Cl:Si0.5Ge0.5(100)-2×1 (one Cl per dimer atom) vs a-SiO2 (4.1 OH nm⁻²), initial uptake of Si3H8 with no inhibitor, precursor at 10 Pa by transition-state theory on r2SCAN+rVV10 (no better than guessing on published processes) (remark: this method missed its lab check on sticking probabilities; first steps on ideal surfaces, not a film's selectivity; one patch of a glass that a learned potential made; the limits are for a further step that takes 1 s or no time; the slab has a lower form; this approach missed its lab check on selectivity; uptake on Cl-terminated SiGe may be too low) -> lower limit of log10 of the uptake rate on Cl-terminated SiGe over that on SiO2 (400 °C) -5.0, lower limit of log10 of the uptake rate on Cl-terminated SiGe over that on SiO2 (500 °C) -4.3, lower limit of log10 of the uptake rate on Cl-terminated SiGe over that on SiO2 (600 °C) -3.8, upper limit of log10 of the uptake rate on Cl-terminated SiGe over that on SiO2 (400 °C) -2.0, upper limit of log10 of the uptake rate on Cl-terminated SiGe over that on SiO2 (500 °C) -1.7, upper limit of log10 of the uptake rate on Cl-terminated SiGe over that on SiO2 (600 °C) -1.5